Calculated properties

tetragonal WRu2Ge (space group #123) was studied in HSE06 (remark: without LO-TO splitting), where its top optical phonon equals 239 cm⁻¹. tetragonal TiSi4C5 (space group #82) (+2.4% biaxial strain parallel to (001)) was studied in r2SCAN (remark: without LO-TO splitting), where its top optical phonon equals 794 cm⁻¹. Within PET-OMat-S+D3(BJ) (machine-learned potential), rhombohedral In2Al2PAs3 (space group #160) (strained +3.38% in shear between [1-100] and [11-20]) (remark: without LO-TO splitting) is found to have a top optical phonon of 369 cm⁻¹. Within r2SCAN, monoclinic In2AlGaAs2Sb2 (space group #6) (-1.5% biaxial strain parallel to (001)) (remark: without LO-TO splitting) is found to have a top optical phonon of 337 cm⁻¹. monoclinic NbP2 (niobium diphosphide) (space group #12) (+1% biaxial strain parallel to (001)) was studied in PET-OMat-S (machine-learned potential) (remark: without LO-TO splitting), where its top optical phonon equals 389 cm⁻¹. monoclinic AsSeBr (space group #11) was studied in r²SCAN+D3(BJ) (remark: without LO-TO splitting), where its top optical phonon equals 261 cm⁻¹. Within PBEsol+D3(BJ), trigonal Cd2Al2Se5 (space group #164) (in the Mg2Al2Se5 lattice) (remark: without LO-TO splitting) is found to have a top optical phonon of 482 cm⁻¹. Within LDA, tetragonal Na3AuI2 (space group #139) (remark: without LO-TO splitting) is found to have a top optical phonon of 175 cm⁻¹.